DFT results

Q: What does WC give for AgCuZn$_{2}$ (P4/mmm)?
A: The density of states within about 0.2 eV of the Fermi level is 0.232 states/eV per atom and the mean Fermi velocity is 12.19 10⁵ m/s.

Task: estimate the BLYP result for the (3 1 1) face of Rh (9.1 Å film).
Answer: density of states within about 0.2 eV of the Fermi level 1.768 states/eV per atom

Task: estimate the GGA-PBE result for the (1 1 0) face of fcc Ca (Fm$\bar{3}$m) (11.7 Å film).
Answer: density of states within about 0.2 eV of the Fermi level 1.471 states/eV per atom

Q: What does GGA-PBEsol give for Co2PBr (P-6m2)?
A: The density of states within about 0.2 eV of the Fermi level is 0.510 states/eV per atom and the mean Fermi velocity is 2.113 10⁵ m/s.

Q: What does GGA-PBEsol give for the (11$\bar{2}$0) face of AgCu (R$\bar{3}$m) (6.9 Å film)?
A: The density of states within about 0.2 eV of the Fermi level is 0.334 states/eV per atom.

Q: What does GGA-PBE give for the (1 0 0) face of D022 VNi$_{3}$ (8.7 Å film)?
A: The density of states within about 0.2 eV of the Fermi level is 1.114 states/eV per atom.

Task: estimate the optB86b-vdW result for a sheet of ReMo3S8 (Cm) (2 layers).
Answer: density of states within about 0.2 eV of the Fermi level 0.368 states/eV per atom

Q: What does DFT-LDA give for the (1 0 0) face of SrRu$_{2}$As$_{2}$ (I4/mmm) (8.3 Å film)?
A: The density of states within about 0.2 eV of the Fermi level is 0.783 states/eV per atom.

Q: What does r²SCAN give for the (0 0 1) face of IrCoGeSi (P2$_{1}$) (4.7 Å film)?
A: The density of states within about 0.2 eV of the Fermi level is 0.338 states/eV per atom.

Task: estimate the GGA-PBE result for the (1 0 0) face of La$_{2}$PtAlSi$_{2}$ (Imm2) (4.3 Å film).
Answer: density of states within about 0.2 eV of the Fermi level 0.885 states/eV per atom

Q: What does r²SCAN give for a (100) film of TiSi (about 11 Å thick, with Nb for the outermost Ti)?
A: The density of states within about 0.2 eV of the Fermi level is 0.565 states/eV per atom.

Task: estimate the PBE+D4+SOC result for the (100) surface of AlSb (Cmcm) (10.9 Å film) (remark: doubtful).
Answer: density of states within about 0.2 eV of the Fermi level 0.470 states/eV per atom